DFT results

the reaction N2O* → NO* + N* on Ir(111) precovered with 1.9 (EtCp) per nm², 1.61 nm² cell by harmonic transition-state theory on RPBE//rev-vdW-DF2 => log10 of the reactive sticking probability at 300 °C, assuming no blocking by the layer -10.9
reaction Rh(EtCp)(chd)* → Rh(chd)* + (EtCp)* on Rh(111) precovered with 1.3 (EtCp) per nm², 1.57 nm² cell, chd: 1,3-cyclohexadiene by harmonic transition-state theory on RPBE//rev-vdW-DF2 (remark: the path may rise further; any barrier to entering the layer is left out; only an estimate, as no saddle converged; may be too fast, as any rise to the separated fragments isn't counted) => log10 of the reactive sticking probability at 300 °C, assuming no blocking by the layer -20.7